DFT-LDA predicts that SnPbRb2GeSe4 in No. 8 (remark: doubtful: it includes the strain energy of another functional's geometry) has a formation energy referenced to the C2/m phases of Rb2PbSn2Se4 and Rb2PbGe2Se4 of -3.919 meV per atom.